At the r2SCANh level, In2Al3As5 (I-4m2) shows a calculated band gap of 1.89 eV. At the DD-RSH-CAM with spin-orbit coupling level, TaMg2LaN4 (P3_121, no. 152) shows a calculated band gap of 3.86 eV.